{"compound": "alpha-alumina", "system": "aluminum-site gallium (Ga_Al), charge -1, spin 1/2, about C3 symmetry, nucleus: Al with 6 O at 1.81 to 1.99 Å, 3.67 Å from the atom with the most spin, mean of 3 alike", "method": "HSE06", "remark": "this charge is never the stable one; the isotropic part lacks core polarization", "principal ²⁷Al hyperfine coupling of smallest magnitude [MHz]": 8.48, "intermediate-magnitude principal component of A(²⁷Al) [MHz]": 8.92, "largest-magnitude principal value of the ²⁷Al hyperfine tensor [MHz]": 9.89}
{"compound": "wurtzite aluminum nitride", "system": "nitrogen-site oxygen complexed with a nitrogen-site vacancy (O_N–V_N), charge -1, spin 1/2, about Cs symmetry, nucleus: Al with 3 N at 1.91 to 1.95 Å, 2.65 Å from the atom with the most spin, mean of 2 alike", "method": "HSE06", "remark": "the isotropic part lacks core polarization", "principal ²⁷Al hyperfine coupling of smallest magnitude [MHz]": 318, "intermediate-magnitude principal component of A(²⁷Al) [MHz]": 324, "largest-magnitude principal value of the ²⁷Al hyperfine tensor [MHz]": 380}